Q: What does r2SCAN give for the Sn atom at the [11̄00]-axis symmetric tilt grain boundary on the (112̄1) plane of hcp Ru (solute on the Ru site 0.7 Å away from the interface plane, boundary area of 0.84 nm² per solute atom) (remark: this method missed its lab check)?
A: The solute binding energy relative to a substitutional site in bulk Ru, negative if bound is -0.53 eV.